Computed values

- Mo3Co2NiSi3 in P3m1: PBEsol elastic stiffness coefficient c33 302.2 GPa, elastic stiffness coefficient c44 37.65 GPa, isotropic Poisson ratio (VRH) 0.422, aggregate compressional wave velocity VP 5.893 km/s, transverse wave speed cT in a polycrystalline solid 2.167 km/s, Debye temperature from elastic constants 304.1 K
- Co2CuAl4 in I4/mmm, (110) surface, 9.8 Å film: r2SCAN+rVV10 (remark: doubtful: it includes the strain energy of another functional's geometry) surface energy 1.69 J/m²
- V3MnGa2C2 in P3m1, trigonal, neutral hydrogen interstitial (H_i), supercell size: 32 atoms: vdW-DF-cx (remark: doubtful) net spin magnetisation per cell 9.526 μB
- Sc2InN3 in Pmmn, (010) surface, 9.1 Å film: HSE06 computed bandgap energy 2.17 eV
- β-InSe, cobalt-on-indium substitution (CoIn), 1-in-16 replacement: LDA net spin magnetisation per cell 2 μB, maximum local spin moment 1.755 μB
- ordered MgS0.25Te0.75 in Pmm2, orthorhombic, arsenic-on-sulfur substitution (AsS), 1-in-4 replacement: HSE06 computed largest Eg near the Fermi energy 1.472 eV, computed E_gap (HOMO-LUMO) 1.118 eV, net spin magnetisation per cell 1 μB, maximum local spin moment 0.338 μB
- ordered In0.8Ga0.2As0.8Sb0.2 in Cm, monoclinic, (010) facet, 6.5 Å thick film: LDA (remark: doubtful: it includes the strain energy of another functional's geometry) surface energy 0.67 J/m²
- Zr2Si in I4/mcm, tetragonal, cobalt-on-silicon substitution (CoSi), 1-in-8 replacement: BEEF-vdW density of states within about 0.4 eV of the Fermi energy 0.824 states/eV per atom